Calculated properties

Crystal, Space group, Theory, Density ρ [g/cm³], Average nearest-neighbor distance [Å], Lattice constant a [Å], Unit-cell edge length c [Å], Average distance from the Pd site to its 8 nearest neighbors [Å]
tetragonal CoPdSi4, P4/mmm, DFT-PBEsol, 5.465, 2.344, 3.808, 5.819, 2.481